Simulation summary

## Sr2Ac2O5 in Cmce, #64
HSE06 results
net magnetic moment: 0.0 μB/atom

## LiSrN in Pnma, #62
r2SCAN results
net magnetic moment: 0.0 μB/atom

## SmMnB4 in Pbam, #55
r2SCAN results
remark: 4f moments left out
net magnetic moment: 0.0 μB/atom

## Co4Ni15Ge in P4/mmm, #123
r2SCAN results
remark: the magnetic order is undecided
net magnetic moment: 0.9 μB/atom

## Ba2TiO4 in I4/mmm, #139
r2SCAN+rVV10 results
net magnetic moment: 0.0 μB/atom

## Pt2Sn in Pnma
r2SCAN results
net magnetic moment: 0.0 μB/atom

## Sm2ErGa2 in P4/mbm, #127
r2SCAN results
remark: 4f moments left out
net magnetic moment: 0.0 μB/atom

## BeCN2 in I-4m2, #119
r2SCAN+rVV10 results
net magnetic moment: 0.0 μB/atom